DFT results

When the complex formed by Ca replacing Zr and F replacing O in baddeleyite (zirconium oxide) (charge 0, spin 1/2, on the O site with 3 Zr at a mean 2.09 Å, about C1 symmetry, nucleus: Zr with 7 O at 2.05 to 2.27 Å, 3.24 Å from the atom with the most spin) is calculated with hybrid DFT (HSE06) (remark: this charge is never the stable one; the isotropic part lacks core polarization), the ⁹¹Zr dipolar hyperfine term T (A∥ = a$_{iso}$ + 2T) is 0.11 MHz.